Calculated properties

Formula & Space group & System & Method & Seebeck coefficient at 600 K and a carrier concentration of 1e+18 cm⁻³ [uV/K] & Seebeck coefficient at 600 K and a carrier concentration of 1e+19 cm⁻³ [uV/K] & Seebeck coefficient at 600 K and a carrier concentration of 1e+20 cm⁻³ [uV/K] & Seebeck coefficient at 600 K and a carrier concentration of 1e+21 cm⁻³ [uV/K] \\
\hline
SSe & #1 & p-type conduction & HSE06 with spin–orbit coupling & 652 & 454 & 262 & 98 \\